C2H6N10O2 (P-1, #2), under biaxial strain of -2% in the (001) plane by B1WC → calculated band gap 4.7 eV
Al2PdPt3Y2 (P3m1, #156), uniaxial strain ε = -1.5% along [0001] by PBEsol → calculated band gap 0.0 eV
MoSn3Se2Te6 (P3m1, #156) by HSE06 → calculated band gap 0.0 eV
CF4 (perfluoromethane) (Cmc21, #36), at p = 3 GPa by r2SCANh → calculated band gap 11.9 eV